When the (010) ordered TaAs0.5P0.5 surface in No. 44 (thickness t = 3.4 Å) is calculated with DFT-PBE, the mean nearest-neighbour (NN) spacing is 2.463 Å, the slab thickness between the outermost nuclei is 4.809 Å and the shortest interatomic distance is 2.425 Å.